## InGaZnO₄ (amorphous, quench rate = 3 K/ps), O atom (bonded to 3 In and 1 Ga at 1.88 to 2.31 Å), defect-free quenched configuration #2
r2SCAN with semicore states results
remark: such values missed their lab check; a learned potential made the glass
¹⁷O QCC (C_Q): -2.92 MHz